MgEr (space group Pm-3m) was studied in GGA-PBEsol (remark: without LO-TO splitting), where its highest phonon wavenumber at q = 0 (without LO–TO splitting) equals 207 cm-1.